[DFT-PBEsol] Ga₃AsSb₂ in P3m1, (112̄0) surface plane, 6.3 Å thick film (remark: doubtful): density of states within about 0.2 eV of the Fermi level = 0.067 states/eV per atom
[DFT-PBEsol] Mo₂Hf₂CN in Cmmm, (100) surface plane, 13.9 Å thick film: surface energy = 2.35 J/m²
[r2SCAN+D3(BJ)] 4H-SnSe₂ in P6₃mc, two-dimensional (2D) nanosheet, 1L nanosheet: electron affinity = 5.24 eV; vs measured: SnSe2 (P-3m1): electron affinity 5.18 eV (n-type)
[DFT-PBEsol] SnGeCSi9 in Cm, Co substituting for Si (site 6 of 9), 3.7% Co: density of states within about 0.4 eV of the Fermi level = 0.192 states/eV per atom
[DFT-PBEsol] V₃NbTa₂N₆ in P6̄: volume = 10.3 Å³ per atom
[DFT-PBEsol] SrAs in P-62m, (10-10) surface, 21.4 Å film: mean distance to the nearest neighbour = 2.826 Å, distance between the film's outermost nuclei = 19.00 Å, shortest distance between two atoms = 2.509 Å
[DFT-PBEsol] InGaAl4N6 in Cm: density = 4.579 g/cm³, mean distance to the nearest neighbour = 1.913 Å, lattice constant a = 16.64 Å, lattice constant b = 3.181 Å, lattice constant c = 5.159 Å, β of the conventional cell = 90.22 °
[vdW-DF-cx] Mo₂AlKO₈ in P3̄m1, neutral Mo self-interstitial, 36 atoms per supercell, pure elements as reference (remark: doubtful: it includes the strain energy of another functional's geometry): formation energy = 4.27 eV
[PBE+D3(BJ)] As₂O₃ in P2₁/c, two-dimensional (2D) nanosheet, 1L nanosheet: calculated smallest direct gap = 3.915 eV; vs measured: bulk As2O3 (monoclinic, P21/c): band gap 4.0 eV
[DFT-PBEsol] Zr₂TiHfO₈ in C222, neutral vacancy on the O sublattice (next to 1 Ti and 2 Zr), 36 atoms per supercell, pure elements as reference: formation energy = 5.97 eV
[DFT-PBE] ordered Ge₀.₅Si₀.₅O₂ in Cmmm, F dopant on an O site (next to 2 Ge and 1 Si), site fraction 1/16: lattice constant a = 6.258 Å, lattice constant b = 6.252 Å, lattice constant c = 2.827 Å, mean distance from the doped site to its 3 nearest neighbours = 2.031 Å, change in volume per atom = 3.964 %
[DFT-PBEsol] Al₃Ga₂InAs₆ in P1: lattice constant a = 4.060 Å, lattice constant b = 7.031 Å, lattice constant c = 10.74 Å, density = 4.589 g/cm³, mean distance to the nearest neighbour = 2.464 Å, mean distance from As to its 4 nearest neighbours = 2.487 Å
[r2SCAN+D3(BJ)] TaWS₃Se in P3m1, neutral vacancy on the W sublattice, 24-atom host supercell: density of states within about 0.4 eV of the Fermi level = 0.573 states/eV per atom
[MACE-MPA-0 (machine-learned potential)] In₂BAs₃ in P3m1: volume = 24.5 Å³ per atom
[DFT (LDA)] ordered Ga₀.₅Al₀.₅N in R3m, (112̄0) surface plane, 6.3 Å thick film: ionization energy = 6.02 eV
[MACE-MPA-0 (machine-learned potential)] TaHfCo3Ga in P-6m2: elastic constant C44 = 33.29 GPa, highest zone-centre vibration of the computed cell = 284.4 cm⁻¹
[DFT-PBE] Pb₂CGe in R3m, (112̄0) surface plane, 4.1 Å thick film: mean distance to the nearest neighbour = 2.365 Å, distance between the film's outermost nuclei = 3.325 Å, shortest distance between two atoms = 2.220 Å
[DFT-PBEsol] VFeN2 in P-4m2: lattice constant a = 3.059 Å, lattice constant c = 4.220 Å
[DFT-PBEsol] Ga₅BAs₆ in P3m1, Ge dopant on a B site, site fraction 1/4: lattice constant a = 3.966 Å, lattice constant c = 19.27 Å, mean distance from the doped site to its nearest neighbour = 2.441 Å, change in volume per atom = 1.858 %
[DFT-PBEsol] Ni₂CoFe₅ in Cmm2, (010) surface plane, 5.8 Å thick film: calculated band gap = 0.00 eV
[DFT-PBEsol] RuNiAl3 in I4mm: formation energy = -0.61 eV per atom
[SCAN] SnGeS2Se2 in Pm, sheet, 2 layers (remark: doubtful): electron affinity = 6.07 eV
[DFT-PBE] TaRuN in P4/nmm, (100) surface, 6.0 Å film: mean distance to the nearest neighbour = 2.116 Å, distance between the film's outermost nuclei = 4.691 Å, shortest distance between two atoms = 2.020 Å
[LAK] SnW₂NbS₈ in P6̄m2, neutral vacancy on the S sublattice (site 1 of 4), 36-atom host supercell: density of states within about 0.4 eV of the Fermi level = 0.261 states/eV per atom